Simulation summary

We ran r²SCAN+rVV10 on AlEt3 adsorbed on Si0.5Ge0.5(100)-(2×1), with one Cl on each dimer atom (coverage 0.82 per nm², intact) (remark: one random arrangement of the alloy; at best metastable, as a reacted form is lower in r2SCAN+rVV10) and found that its d_min(Al_ads-Cl_surf) is 2.72 angstrom and its largest Δd(Al-C) on adsorption is 0.015 angstrom.